Computed values

We ran DFT (r2SCAN) on the La_Nb defect in rock-salt NbC (Fm-3m, cubic) (site fraction 1/27) (remark: doubtful) and found that its substitutional energy is 3.69 eV. We ran PET-OMAD-S (machine-learned potential) on the Pb_Si defect in Ta2Si (I4/mcm, tetragonal) (site fraction 1/8) and found that its substitutional energy is 4.44 eV. We ran r2SCAN+rVV10 on the Si_As defect in Sb2AsS2 (C2/m, monoclinic) (site fraction 1/6) (remark: doubtful: it includes the strain energy of another functional's geometry) and found that its substitutional energy is 1.02 eV. We ran DFT (PBEsol) on the Al_Ti defect in A15 Ti3Pt (site fraction 1/24) and found that its substitutional energy is -0.15 eV. We ran DFT (r2SCAN) on the Sn_Ga defect (site 3 of 3) in Ca2Zn3Ga4Si (C222, orthorhombic) (site fraction 1/12) and found that its substitutional energy is 0.66 eV. We ran SevenNet-l3i5 (machine-learned potential) on the Sn_P defect in chalcopyrite MgGeP2 (site fraction 1/16) and found that its substitutional energy is 1.45 eV. We ran DFT (PBEsol) on the S_Br defect in ordered CsCl0.75Br0.25 (Pm-3m, cubic) (site fraction 1/4) and found that its substitutional energy is 3.20 eV. When Ta substituting for Zr (site 2 of 3) in Zr2S3 (P-31c) (1 in 16) is calculated with r2SCAN+SOC (remark: doubtful: it includes the strain energy of another functional's geometry), the substitutional energy is 2.12 eV. We ran PBEsol+D3 on the Cu_Mg defect in cubic RbMgCl3 (site fraction 1/7) (remark: doubtful: it includes the strain energy of another functional's geometry) and found that its substitutional energy is 5.11 eV. We ran MACE-MPA-0 (machine-learned potential) on the Ca_Nb defect (12-fold site) in Nb5Se4 (I4/m, tetragonal) (site fraction 1/15) and found that its substitutional energy is 1.53 eV. We ran r2SCAN+D3(BJ) on the As_Se defect (site 2 of 7) in Hf2Zr2SSe7 (P3m1, trigonal) (site fraction 1/28) and found that its substitutional energy is 2.36 eV. When S substituting for B in ThRh2B2C (I4/mmm) (1 in 10) is calculated with r2SCAN+rVV10 (remark: doubtful: it includes the strain energy of another functional's geometry), the substitutional energy is 1.26 eV.